the MnFe<sub>7</sub>(100) surface [I4/mmm] (7.9 Å film) was studied in DFT-HSE06, where its total magnetic moment per atom equals 2.92 μB/atom.
Within DFT-HSE06, the GdPdTl(10-10) surface [P-62m] (20.0 Å film) is found to have a total magnetic moment per atom of 2.47 μB/atom.
The (110) surface of MnRuIrGe [F-43m] (4.2 Å film) was studied in DFT-r2SCAN (remark: doubtful), where its total magnetic moment per atom equals 0.78 μB/atom.
the FeCoSi(10-10) surface [P-62m] (5.1 Å film) was studied in DFT-HSE06, where its total magnetic moment per atom equals 1.39 μB/atom.
the MnCoPt<sub>2</sub>Ni<sub>2</sub>(110) surface [P2/m] (13.7 Å film) was studied in DFT-PBEsol, where its total magnetic moment per atom equals 1.14 μB/atom.
Within DFT-r2SCAN, a (110)-cut slab of K<sub>2</sub>CuO<sub>2</sub> (about 11 Å thick (on the ordered crystal's own axes), with Co for the outermost Cu) is found to have a total magnetic moment per atom of 0.40 μB/atom.
double perovskite Sr₂CoWO₆ [I4/m] was studied in DFT (LDA) (remark: not the ground state), where its total magnetic moment per atom equals 0.30 μB/atom.
Within DFT-HSE06, the perovskite YRuO<sub>3</sub>(001) surface (7.7 Å film) is found to have a total magnetic moment per atom of 0.47 μB/atom.
Within LAK, MnScBiFeO6 [R3] is found to have a total magnetic moment per atom of 0.73 μB/atom.
Y<sub>2</sub>TiMnGa<sub>2</sub>B [Cm] was studied in DFT (LDA), where its total magnetic moment per atom equals 0.29 μB/atom.
FePdPt<sub>3</sub> [Cm] was studied in DFT-PBEsol, where its total magnetic moment per atom equals 0.79 μB/atom.
The (100) surface of FePd3Cu [Cmcm] (3.9 Å film) was studied in DFT-r2SCAN, where its total magnetic moment per atom equals 0.92 μB/atom.